DFT results

Ag2TlBiCl6 [R3] was studied in DD-PBE0, where its calculated energy gap equals 4.71 eV.
Ge3S5Se [Cm] (+3% biaxial strain in the (001) plane) was studied in rVV10, where its softest optical mode frequency at q = 0 (negative if unstable) equals 62.01 cm^-1.
Sc2S2O6ClF [Pm] was studied in SevenNet-l3i5+D3(BJ) (machine-learned potential), where its volume per atom equals 15.8 Å³/atom.
A15 V3Ir [Pm-3n] (+1.5% shear strain between [001] and [110]) was studied in MS0, where its DOS within ~0.2 eV of E$_{F}$ equals 0.443 states/eV per atom, its strain energy per atom equals 0.870 meV per atom and its shearing stress equals 1.431 GPa.
Sn$_{4}$Se$_{5}$S [P2/m] was studied in rVV10, where its DOS within ~0.4 eV of E$_{F}$ equals 0.474 states/eV per atom, its maximum phonon frequency at Γ (simulation cell) equals 191.2 cm^-1 and its Sn$_{2}$Se$_{3}$–Sn$_{2}$S$_{3}$ mixing energy (R$\bar{3}$m endmembers as reference) equals -0.172 meV per atom.
VAu [P4/nmm] (at p = 16 GPa) was studied in DFT-r2SCAN, where its DOS within ~0.2 eV of E$_{F}$ equals 0.572 states/eV per atom, its Fermi velocity averaged over the Fermi surface equals 3.761 10⁵ m/s, its spin polarization near the Fermi level equals 24.69 % and its largest local spin magnetic moment μ$_{spin}$ equals 0.774 μ_B.
TiCu3 [Pm-3m] was studied in EAM (force field), where its softest optical mode frequency at q = 0 (negative if unstable) equals 143.3 cm^-1.
Within DFT-HSE06, Ni$_{4}$Au [C2/m] (at the lattice parameters of Pt$_{4}$Au) (remark: doubtful: the run may have ended in a false, metastable or unconverged electronic or spin state; without LO-TO splitting) is found to have a maximum zone-center phonon frequency (no LO-TO splitting) of 171 cm^-1.
Cd4ZnSe2Te3 [R3m] was studied in DFT-r2SCAN, where its formation energy per atom equals -0.60 eV per atom.
Within SevenNet-0 (machine-learned potential), Ge$_{7}$Sn [Cm] is found to have a formation energy per atom of 0.02 eV per atom.
TaNbW2 [Fm-3m] was studied in SevenNet-0 (machine-learned potential), where its softest optical mode frequency at q = 0 (negative if unstable) equals 25.34 cm^-1.
Pd$_{2}$P [Fm$\bar{3}$m] was studied in DFT (LDA), where its c$_{44}$ equals 46.63 GPa, its Poisson's ratio ν$_{H}$ in the Hill approximation equals 0.410, its longitudinal wave velocity of the polycrystalline aggregate equals 5.153 km/s, its aggregate shear-wave velocity V$_{S}$ equals 2.010 km/s and its Debye temperature from elastic constants equals 276.7 K.
TiRu [P4/mmm] was studied in DFT-PBEsol, where its DOS within ~0.4 eV of E$_{F}$ equals 0.287 states/eV per atom, its direction-averaged ω$_{p}$ equals 4.965 eV and its ⟨ρλ⟩ (orientational average) equals 14.56 10⁻¹⁶ Ω m².
Sn$_{2}$SiGeO$_{8}$ [I$\bar{4}$m2] was studied in DFT (LDA) (remark: without LO-TO splitting), where its maximum zone-center phonon frequency (no LO-TO splitting) equals 966 cm^-1.
sodium tetraselenophosphate [Pmn2$_{1}$] (at the lattice parameters of Ag$_{3}$PSe$_{4}$) was studied in DFT-HSE06, where its calculated energy gap equals 2.46 eV.
Ga2AlBP4 [Amm2] (-1.5% uniaxial strain along [010]) was studied in DFT-r2SCAN (remark: without LO-TO splitting), where its maximum zone-center phonon frequency (no LO-TO splitting) equals 627 cm^-1.
NaMgZnBO$_{3}$Br$_{2}$ [R3] was studied in DFT-PBEsol, where its volume per atom equals 21.0 Å³/atom.
AgSn$_{2}$ [Pnnm] was studied in DFT-HSE06 (remark: without LO-TO splitting), where its maximum zone-center phonon frequency (no LO-TO splitting) equals 170 cm^-1.
InAl$_{4}$P$_{3}$As$_{2}$ [Imm2] (biaxially strained by -2.4% in the (001) plane) was studied in SevenNet-l3i5 (machine-learned potential), where its volume per atom equals 22.4 Å³/atom.
Within DFT-r2SCAN, Cu$_{3}$Nb$_{2}$O$_{8}$ [P$\bar{1}$] (remark: not the ground state) is found to have a volume per atom of 11.5 Å³/atom.
NbAgNi$_{4}$ [F$\bar{4}$3m] was studied in DFT-HSE06, where its softest optical mode frequency at q = 0 (negative if unstable) equals 96.13 cm^-1.
ilmenite-type lithium metaniobate [R$\bar{3}$] was studied in DFT-PBEsol, where its softest optical mode frequency at q = 0 (negative if unstable) equals 169.0 cm^-1.
W$_{2}$TaAl [P4$_{2}$/mmc] was studied in PET-OMAD-S (machine-learned potential), where its c$_{44}$ equals 88.10 GPa, its Poisson's ratio ν$_{H}$ in the Hill approximation equals 0.288, its longitudinal wave velocity of the polycrystalline aggregate equals 4.895 km/s, its aggregate shear-wave velocity V$_{S}$ equals 2.670 km/s and its Debye temperature from elastic constants equals 353.6 K.
Ca6S5Se [C2/m] was studied in r2SCAN+D3(BJ)-ATM, where its volume per atom equals 23.2 Å³/atom.
zinc-blende manganese monotelluride was studied in DFT-PBEsol (remark: not the ground state), where its net magnetic moment μ equals 2.42 μB per atom.
Ca$_{2}$LaSc [P4mm] (at the lattice parameters of Ca$_{2}$LaY) was studied in DFT-r2SCAN (remark: doubtful), where its phonon resistivity ρ$_{ph}$ perpendicular to c at T = 300 K equals 113.0 μΩ·cm, its phonon-limited resistivity along the c axis at 300 K equals 156.6 μΩ·cm, its λ equals 0.262 and its electronic mean free path ℓ at 300 K equals 4.926 nm.
Within DFT-PBEsol, AgBS$_{2}$ [I$\bar{4}$2d] is found to have a harmonic average of the effective mass of holes over crystal directions of 0.705 m0, a Voigt–Reuss–Hill shear modulus of 21.52 GPa, a polycrystalline Young's modulus (Hill) of 60.45 GPa, a c$_{11}$ of 154.1 GPa, a c$_{12}$ of 92.42 GPa and a c$_{13}$ of 88.21 GPa.
Within DFT-HSE06, Al$_{2}$In$_{2}$PAsSb$_{2}$ [Fmm2] (under uniaxial strain of -1% in the [100] direction) is found to have a largest P–ligand distance in the first coordination shell of 2.584 angstrom and a mean transverse strain ε$_{trans}$ of 0.253 %.
Nb2OsNiSn2 [I-42d] was studied in r2SCAN+rVV10, where its CBM effective mass equals 0.74 m0.
SrMgAu$_{2}$ [P4/mmm] (at the lattice parameters of CaMgAu$_{2}$) was studied in AM05, where its DOS within ~0.2 eV of E$_{F}$ equals 0.441 states/eV per atom.
Within PBEsol+D3(BJ), MgLi$_{2}$SnSe$_{4}$ [I$\bar{4}$] is found to have a harmonic average of the effective mass of holes over crystal directions of 0.504 m0.
Within PET-OMAD-S (machine-learned potential), TaNb$_{2}$AsSb$_{2}$ [Imm2] is found to have a compression modulus of 146 GPa.